compound & case & functional & remark & quadrupole coupling C_Q of ¹⁷O [MHz] \\
\hline
amorphous InGaZnO4 generated with a cooling rate of 3 K/ps & O atom (bonded to 2 In and 1 Ga at 1.85 to 2.11 Å), defect-free, melt-quenched sample 4 & HSE06 on r2SCAN geometries & such values missed their lab check; a learned potential made the glass & 5.29 \\